Computed values

formula; space group; case; method; calculated band gap in the presence of spin-orbit coupling [eV]
GaGe14VO32; Cm; -; DFT-HSE06; 2.37
Ag2MgF4; I4/mmm, No. 139; gap: HSE06, wavelength: 589, thickness: 500; HSE06, changed by as much as spin-orbit coupling changes PBE's; 3.33